First-principles data

According to r2SCAN meta-GGA, a slab cut parallel to the (11-20) plane of Sr2LaTe3 (film thickness ~9 Å, {110}-oriented with respect to the parent cubic axes, Ba in place of the outermost Sr) has a WF of 2.5 eV.

According to WC, a slab cut parallel to the (100) plane of ZrPd2Al5 (film thickness ~10 Å, plane indexed on the ordered lattice) has a WF of 4.3 eV.